[r2SCAN] Ti8O13 in R-3: heat of formation = -3.19 eV per atom
[r2SCAN+rVV10] Fe4Co5 in I4/mmm: heat of formation = -0.20 eV per atom